Sc3N2 (R-3m, #166), S at the N position, 1 out of 14 by TM -> near-Fermi-level density of states (DOS, window half-width ≈ 0.4 eV) 0.589 states/eV per atom
Ca4MgAg (P4/mmm, #123) by rev-vdW-DF2 -> near-Fermi-level density of states (DOS, window half-width ≈ 0.4 eV) 0.887 states/eV per atom